{"formula": "Zr3W2N8", "sg": "Cmce", "xc": "r²SCAN", "K_0 [GPa]": 172}
{"formula": "Li4Zn2GaAl", "sg": "P-4m2", "xc": "r²SCAN", "formation energy from the elements [eV atom⁻¹]": -0.28}
{"formula": "PaUTi", "sg": "P6/mmm", "xc": "r²SCAN", "ρ [g/cm3]": 14.48, "atomization energy per atom [eV atom⁻¹]": 5.53, "electronic density of states at the Fermi level N(E_F) [per eV per atom]": 0.828}
{"formula": "Ca5CuO6", "sg": "C2/m", "xc": "r2SCAN+U", "largest local moment [μ_B]": 0.67, "magnetization [T]": 0.00, "FM stabilisation energy against the most favourable competing order [meV per magnetic atom]": -1}
{"formula": "Ba3N(21-30) surface", "sg": "P63/mcm", "xc": "r2SCAN+rVV10", "vacuum work function [eV]": 2.56}
{"formula": "Cu2HgGeTeS3", "sg": "Cm", "xc": "the Bethe-Salpeter equation for an X-ray absorption spectrum (on r2SCAN's bands)", "remark": "at one of S's 2 sites", "X-ray absorption cross section at the first maximum of the sulfur K edge from the Bethe–Salpeter equation [Mb]": 0.27}
{"formula": "ZnGa4Sb4Te", "sg": "P1", "xc": "G0W0 with spin-orbit coupling", "calculated bandgap energy [eV]": 0.81}
{"formula": "ZnIrSbS2", "sg": "Pca21", "xc": "r2SCAN+rVV10", "ρ [g/cm3]": 7.91, "ΔE vs. competing phases [meV atom⁻¹]": 63, "atomization energy per atom [eV atom⁻¹]": 4.33}